Computed values

compound & space group & system & theory & result \\
\hline
Ti3C2Si & P63/mmc & S substituting for C, 1 in 16 & r2SCAN meta-GGA & density of states within about 0.4 eV of the Fermi energy 0.329 states/eV per atom \\
tetragonal GaRh$_2$V & I4/mmm & neutral vanadium vacancy defect, 32-site supercell & vdW-DF2 & density of states within about 0.4 eV of the Fermi energy 0.811 states/eV per atom; total magnetic moment per cell 0.001 Bohr magnetons; maximum spin magnetic moment on a single atom 0.001 Bohr magnetons \\
MoSi2-type AlAu$_2$ & I4/mmm & substitutional magnesium on the aluminum site, 1 out of 9 & r2SCAN meta-GGA & density of states within about 0.4 eV of the Fermi energy 0.230 states/eV per atom \\
cubic NiPtV$_6$ & Pm-3 & substitutional lithium on the nickel site, 1 out of 4 & optB88-vdW & density of states within about 0.4 eV of the Fermi energy 1.226 states/eV per atom \\
cubic TaCa$_6$O$_8$ & Fm-3m & substitutional antimony on the calcium site, 8.33% Sb-doped & HSE06 hybrid DFT & density of states within about 0.4 eV of the Fermi energy 0.069 states/eV per atom \\
hexagonal Y$_5$Ge$_3$ & P6$_3$/mcm & - & r2SCAN+D3(BJ)-ATM & density of states within about 0.4 eV of the Fermi energy 0.520 states/eV per atom \\
rhombohedral NiPdMn$_2$Sb$_2$ & R3m & +2% biaxial strain in the (0001) plane ({111} of the parent cubic lattice) & GGA-PBEsol & density of states within about 0.4 eV of the Fermi energy 0.311 states/eV per atom; spin polarisation in the vicinity of the Fermi level 55.08 %; maximum spin magnetic moment on a single atom 3.779 Bohr magnetons \\
tetragonal Zn$_4$RuSc$_2$ & P4/nmm & - & r2SCAN meta-GGA & density of states within about 0.4 eV of the Fermi energy 0.245 states/eV per atom \\